First-principles data

Mo(110)/m-HfO₂(010)/Mo(110) stack with 5.6 extra O atoms per nm², Mo atom (bonded to 1 H at 1.81 Å and 10 Mo at 2.61 to 3.28 Å; bonded to the added H; in the electrode's outer plane) at interstitial H (1.6 Å into the monoclinic HfO2(010) from the electrode's outer plane) in a stack | LAK ΔSCF on r2SCAN geometries (remark: atoms' shifts narrowly missed their lab check; one small model of the interface) | Mo 3d core-level shift (CLS) referenced to the same atom in the defect-free cell: 0.08 eV